| Formula | Space group | Theory | Result |
|---|---|---|---|
| CNTS | P1 | r2SCAN | magnitude of m_s(Ni) with SOC 1.22 μ_B |
| Na3PuSc2Se6 | C2/m | r2SCAN | hole effective mass along the b axis 2.2 m_0; hole effective mass along a 6.0 m_0; effective hole mass along the ab-plane normal 48 m_0 |